Q: What does PET-OMat-S (machine-learned potential) give for Pt$_{18}$Fe$_4$CrV [I4/mmm, no. 139] (-0.8% biaxial strain in the (001) plane) (remark: not the ground state)?
A: The strain energy E$_s$ is 1.423 meV per atom and the mean in-plane stress σ$_∥$ (positive = tensile) is -1.950 GPa.

Task: estimate the PET-OMat-S (machine-learned potential) result for W$_5$Ti$_2$ [Fmmm, no. 69] (-2.25% biaxial strain in the (001) plane, other dimensions held).
Answer: strain energy E$_s$ 28.57 meV per atom and mean in-plane stress σ$_∥$ (positive = tensile) -13.30 GPa

Q: What does PET-OMat-S (machine-learned potential) give for MnB4 [Immm] (-2.4% biaxial strain in the (100) plane)?
A: The strain energy E$_s$ is 20.09 meV per atom and the mean in-plane stress σ$_∥$ (positive = tensile) is -19.29 GPa.

Task: estimate the DFT (PBEsol) result for magnesium boronitride [P4/mmm, no. 123] (+1.5% uniaxial strain along [001]).
Answer: strain energy E$_s$ 1.787 meV per atom and uniaxial stress (+ tensile, − compressive) 3.699 GPa

Q: What does DFT (PBEsol) give for PbGe$_3$SSe$_3$ [Cm, no. 8] (-0.75% uniaxial strain along [010])?
A: The strain energy E$_s$ is 0.304 meV per atom and the uniaxial stress (+ tensile, − compressive) is -0.556 GPa.

Q: What does N12 give for rock-salt GaN [Fm-3m] (-1.5% biaxial strain in the (110) plane)?
A: The strain energy E$_s$ is 6.276 meV per atom and the mean in-plane stress σ$_∥$ (positive = tensile) is -8.036 GPa.

Q: What does GFN1-xTB (tight binding) give for anatase (titanium(IV) oxide) (-0.5% uniaxial strain along [100])?
A: The strain energy E$_s$ is 0.077 meV per atom and the uniaxial stress (+ tensile, − compressive) is -0.426 GPa.

Task: estimate the r2SCAN meta-GGA result for Ga$_2$Cd$_2$O$_5$ [R3m, no. 160] (+1.8% shear strain between [0001] and [11-20]).
Answer: strain energy E$_s$ 0.277 meV per atom and tangential stress 0.344 GPa

Q: What does r2SCAN meta-GGA give for CdZn7O8 [P3m1] (+1% biaxial strain in the (11-20) plane)?
A: The strain energy E$_s$ is 1.392 meV per atom and the mean in-plane stress σ$_∥$ (positive = tensile) is 1.865 GPa.

Task: estimate the r2SCAN meta-GGA result for Pd$_4$SrO$_8$ [R$\bar{3}$m, no. 166] (+3% biaxial strain in the (0001) plane) (remark: doubtful).
Answer: strain energy E$_s$ 18.00 meV per atom

Task: estimate the DFT (PBEsol) result for Ga$_6$Sr$_4$O$_{12}$S [I$\bar{4}$3m, no. 217] (+2.25% biaxial strain in the (001) plane, other dimensions held).
Answer: strain energy E$_s$ 9.086 meV per atom and mean in-plane stress σ$_∥$ (positive = tensile) 3.588 GPa

Task: estimate the rev-vdW-DF2 result for carbon bisulfide [Pa$\bar{3}$, no. 205] (-0.8% biaxial strain in the (001) plane).
Answer: strain energy E$_s$ 0.152 meV per atom and mean in-plane stress σ$_∥$ (positive = tensile) -0.065 GPa

Q: What does PET-OMAD-S (machine-learned potential) give for LiCu$_2$Au [I$\bar{4}$m2, no. 119] (+2.4% biaxial strain in the (110) plane)?
A: The strain energy E$_s$ is 8.338 meV per atom and the mean in-plane stress σ$_∥$ (positive = tensile) is 4.254 GPa.

Task: estimate the MACE-MPA-0 (machine-learned potential) result for Pt$_8$Rh [I4/mmm, no. 139] (+1.5% uniaxial strain along [001], other dimensions held).
Answer: strain energy E$_s$ 3.127 meV per atom and uniaxial stress (+ tensile, − compressive) 4.220 GPa

Task: estimate the r2SCAN meta-GGA result for Pb$_7$S$_3$Se$_3$Te [R3m, no. 160] (+2% biaxial strain in the (0001) plane, other dimensions held).
Answer: strain energy E$_s$ 7.931 meV per atom and mean in-plane stress σ$_∥$ (positive = tensile) 2.164 GPa

Task: estimate the r2SCAN+rVV10 result for C$_4$H$_{16}$Cl$_6$N$_2$Pt [Immm, no. 71] (-0.8% uniaxial strain along [100]).
Answer: strain energy E$_s$ 0.055 meV per atom and uniaxial stress (+ tensile, − compressive) -0.170 GPa